| Crystal | Space group | System | Method | Remark | Relative energy vs. the Cmcm polymorph [meV/atom] |
|---|---|---|---|---|---|
| Cs3H2F | P-3m1 | - | DFT-LDA | doubtful: it includes the strain energy of another functional's geometry | -0.80 |
| matlockite-type PbFBr | - | - | WC | doubtful: it includes the strain energy of another functional's geometry | -52.21 |
| cubic scandium disilicide | #225 | - | rSCAN | doubtful: it includes the strain energy of another functional's geometry | 616.7 |
| rhombohedral AlCu | #166 | - | EAM (force field) | - | 6.70 |
| orthorhombic SnIr | #63 | - | MS-B86bl | doubtful: it includes the strain energy of another functional's geometry | 0.92 |
| tetragonal CoIr₂Nb | #123 | - | RPA@r2SCAN | - | 28.80 |
| hexagonal vanadium carbide | #194 | initial structure: wurtzite | WC | doubtful: it includes the strain energy of another functional's geometry | -302.1 |
| rhombohedral GaCe | #166 | - | PET-OMat-S (machine-learned potential) | - | 204.2 |